First-principles data

crystal, case, functional, remark, result
"HfO2 + 6.25 at.% La (cation basis), orthorhombic Pbca, antipolar, with 1.56% of O sites empty to balance the dopant charge", "clamped to the polar phase's (001) plane at -2% biaxial strain, in its own lowest orientation, one quasi-random Hf30La2O63 cell", r2SCAN meta-GGA, not checked against measurements, calculated band gap (counting any defect levels) 4.21 eV
polar orthorhombic ZrO2 (space group Pca2_1) with 3.12% of the cations replaced by Ba and 3.12% by Mo, "stress-free, one quasi-random Zr30BaMoO64 cell", HSE06 hybrid DFT, "not checked against measurements; uncertain, as one strain is very soft", bulk modulus K (VRH) 157 GPa; VRH shear modulus 83 GPa
CH3OH* → CH3O* + H* on Ir(211) precovered with 9.1 CO/nm², 1.09 nm² cell, rev-vdW-DF2, this method missed its lab check on clean surfaces' barriers; any barrier to entering the layer is left out, saddle-point energy with respect to the gaseous reactant 0.17 eV
F on O's site in amorphous In-Ga-Zn oxide (In:Ga:Zn = 1:2:1), "at an O site originally bonded to Ga at 1.84 Å, Ga at 1.93 Å, In at 2.10 Å, Zn at 2.30 Å", HSE06 (relaxed in HSE06), a learned potential made the glass; not checked against measurements; one site in one model, "Fermi level, counted upwards from the conduction band minimum, at which the ion takes two electrons and parts into a neutral O vacancy and a distant ion (charge +1) 0.23 eV"
amorphous oxide with a metal composition of In:Ga:Zn = 1:1:2, "O atom (of a hydroxyl; neighbours Zn at 1.90 Å (which has 4 O), Zn at 2.03 Å (4 O), Zn at 2.19 Å (4 O); H at 1.001 Å; 1.0 Å from the defect) at interstitial H (charge -1; as a hydroxyl; nearest metals Zn at 2.4 Å, Zn at 2.5 Å, Zn at 2.6 Å, Zn at 2.7 Å and In at 2.8 Å)", r2SCAN ΔSCF, "a learned potential made the glass; it may ionize in a larger cell; metals trap two of the electrons, and in HSE06 such forms are almost never as stable as charge +1; without the cell's charged background, about 0.2 eV higher per unit of positive charge", "O 1s chemical shift in binding energy, referenced to the average of all O sites in the defect-free film 0.48 eV"
NH3(ads) → NH2(ads) + H(ads) on Ru(0001) with 1.3 nm⁻² of preadsorbed hexafluoroacetylacetonate, "1.59 nm² cell, hfac: hexafluoroacetylacetonate", RPBE//rev-vdW-DF2, not checked against measurements, ΔEr (each adsorbed species calculated separately) 0.34 eV
(100) HfF4 with one additional HfF4 unit, "reaction Hf(OCH3)* + F* + CH3OH(g) → Hf(OCH3)2* + HF(g) at the added Hf atom (originally bonded to 6 F), 1.52 nm² cell", RPBE//r2SCAN+rVV10, not checked against measurements, reaction energy of the ligand's uptake 0.47 eV
gas-phase adduct of GeCl4 with HN(CH3)2 preceding protonolysis to GeCl3N(CH3)2 and HCl, singlet, ωB97X-D3(BJ), -, length of the Ge–Cl bond that is cleaved in the reaction 2.16 angstrom; Ge-Cl Mayer bond order (bond broken by the reaction) 0.99; length of the H–N bond that is cleaved in the reaction 1.02 angstrom; H-N Mayer bond order (bond broken by the reaction) 0.94; r(Ge–N) for the bond made in the reaction 2.22 angstrom; Ge-N Mayer bond order (bond formed by the reaction) 0.45